First-principles data

crystal, space group, case, method, result
Pd12 Sb1 Sn3, Fmm2, -, PBEsol, average volume per atom 15.7 Å3/atom
CI2Se4, Pna21, -, DD-r2SCANH, calculated bandgap 2.45 eV
B2 Ni3, Immm, +2% axial strain in the [001] direction, MS-PBEl, DOS within ~0.2 eV of EF 0.333 states/eV per atom
As1 Sb1 Te3, C2/m, -, rev-vdW-DF2, average volume per atom 30.9 Å3/atom
Mo1 Ni2 Ru2 Si6 Ta1, Cm, +1% axial strain in the [001] direction, PET-OMAD-S (machine-learned potential), average volume per atom 14.7 Å3/atom
ordered Ga0.5Al0.5Bi, Ama2, -, PBEsol, mass density 6.701 g/cc; average nearest-neighbor distance ⟨dNN⟩ 2.742 Å; cell length a 8.989 Å; length of lattice vector b 8.982 Å; unit-cell parameter c 12.64 Å
Cu3 Rh5, Cmmm, -, GAM, average volume per atom 13.8 Å3/atom
Ti3MoRu3Co, P4mm, +1% biaxial strain in the (100) plane, PBEsol, unit-cell parameter c 12.36 Å; mass density 8.909 g/cc; average nearest-neighbor distance ⟨dNN⟩ 2.608 Å; d_min(Ru–first shell) 2.621 Å; longest Ru–neighbour distance in the first coordination sphere 3.259 Å; out-of-plane strain normal to (100) -0.826 %